DFT results

[optB88-vdW//rev-vdW-DF2] CN* → C* + N* on Ru(10-15) (remark: not checked against measurements): reaction energy with each species adsorbed separately = 0.02 eV
[rev-vdW-DF2] MoI2* + H* → MoI* + HI* step on the (110) surface of Mo (remark: this method puts whole depositions too far uphill; a bond is so stretched that an adsorbate may be little more than its pieces): reaction energy with each species adsorbed separately = 2.37 eV